formula  case  theory  remark  log10 k_f(200 °C) in s⁻¹  log10 k_f(300 °C) in s⁻¹  log10 k_f(400 °C) in s⁻¹  300 °C reverse rate constant per site at unit coverages, log10(k/s⁻¹)
reaction Mo(PhEt)* → Mo(cyclo[C(CHCH3)CHCHCHCHCH])* + H* on Mo(111)  PhEt: ethylbenzene  harmonic transition-state theory on optB88-vdW//rev-vdW-DF2  the same calculation in rev-vdW-DF2 missed its lab check on barriers  7.8  8.5  9.0  5.6